DFT results

Task: estimate the r2SCAN meta-GGA result for ZrRu3C (space group Pm-3m).
Answer: scattering efficiency per unit path length and solid angle of the strongest Raman peak 0 ×10⁻⁹ per cm per sr and Raman efficiency summed over all modes 0 ×10⁻⁹ per cm per sr

Task: estimate the HSE06 with spin–orbit coupling result for monoclinic SrAuScSe3 (space group P21/m).
Answer: Seebeck coeff. (intrinsic, 3rd most conductive direction, 300 K) -38 μV/K, Seebeck coeff. (intrinsic, 3rd most conductive direction, 600 K) 90 μV/K and Seebeck coeff. (intrinsic, 3rd most conductive direction, 900 K) 82 μV/K

Task: estimate the r2SCAN with spin–orbit coupling result for hole transport in tetragonal WSi2 (remark: The undoped crystal's own electrons and holes change the coefficient by 10 μV/K or more up to 10²⁰ per cm³ at 300 K, up to 10²¹ at 600 K and up to 10²¹ at 900 K, and the second set's often at heavier doping and lower temperature too. Those values, of which some even have their sign reversed, hang on the overlap, and on giving electrons and holes the same relaxation time. HSE06 gives these bands no gap).
Answer: maximum power factor divided by relaxation time at 300 K 0.082 ×10¹⁰ W/(m K² s), maximum power factor divided by relaxation time at 600 K 0.61 ×10¹⁰ W/(m K² s) and maximum power factor divided by relaxation time at 900 K 1.9 ×10¹⁰ W/(m K² s)

Task: estimate the r2SCAN with spin–orbit coupling result for hole transport in orthorhombic TeO2 (space group Pmc21).
Answer: maximum power factor divided by relaxation time at 300 K 11 ×10¹⁰ W/(m K² s), maximum power factor divided by relaxation time at 600 K 25 ×10¹⁰ W/(m K² s) and maximum power factor divided by relaxation time at 900 K 37 ×10¹⁰ W/(m K² s)

Task: estimate the r2SCAN with spin–orbit coupling result for hole transport in monoclinic Mg2Cd2TeSe3 (space group C2).
Answer: Seebeck coefficient (1e+18 cm⁻³ doping, 300 K) 529 μV/K, Seebeck coefficient (1e+19 cm⁻³ doping, 300 K) 336 μV/K, Seebeck coefficient (1e+20 cm⁻³ doping, 300 K) 170 μV/K and Seebeck coefficient (1e+21 cm⁻³ doping, 300 K) 62 μV/K

Task: estimate the r2SCAN meta-GGA result for La5AsTe4 (space group I4/mmm).
Answer: resistivity ρ_a at T = 300 K 28 uOhm cm and ρ_c(300 K) 50 uOhm cm

Task: estimate the r2SCAN meta-GGA result for tetragonal Ca4Al6O12(SO4) (space group I-4).
Answer: highest linear electro-optical (Pockels) coefficient 0.96 pm/V, max. electro-optic FOM (n³r) 3.72 pm/V and largest n³r divided by the dielectric constant along the field 0.50 pm/V

Q: What does r2SCAN+U give for tetragonal NiSb2O4 (space group P42/mbc) (T = 300 K)?
A: The phonon frequency below which 50% of the heat is carried for a grain size of 100 nm is 59 cm-1 and the phonon frequency below which 90% of the heat is carried for a grain size of 100 nm is 271 cm-1.

Task: estimate the r2SCAN with spin–orbit coupling result for electrons in the conduction band of rhombohedral MgGa2TiO6 (space group R3).
Answer: Seebeck coefficient (1e+18 cm⁻³ doping, 600 K) -849 μV/K, Seebeck coefficient (1e+19 cm⁻³ doping, 600 K) -651 μV/K, Seebeck coefficient (1e+20 cm⁻³ doping, 600 K) -452 μV/K and Seebeck coefficient (1e+21 cm⁻³ doping, 600 K) -254 μV/K

Task: estimate the r2SCAN meta-GGA result for BaIn2F8 (space group C2/m).
Answer: highest phonon frequency ω_max 498 cm-1, highest longitudinal-optic mode frequency at the Brillouin zone centre 487 cm-1, phonon band center 254 cm-1, Debye temperature θ_D from the average phonon frequency 488 K, maximum phonon gap width Δω_max 0 cm-1 and zero-point energy (ZPE) 47.3 meV per atom

Task: estimate the HSE06 with spin–orbit coupling result for hole transport in orthorhombic AlPSe2S2 (space group P222).
Answer: maximum power factor divided by relaxation time at 300 K 5.2 ×10¹⁰ W/(m K² s), maximum power factor divided by relaxation time at 600 K 11 ×10¹⁰ W/(m K² s) and maximum power factor divided by relaxation time at 900 K 14 ×10¹⁰ W/(m K² s)

Q: What does r2SCAN meta-GGA give for orthorhombic ZrRuGe (space group Ima2)?
A: The shortest Ru–Ge bond length is 2.51 Å and the shortest Zr–Ge bond length is 2.74 Å.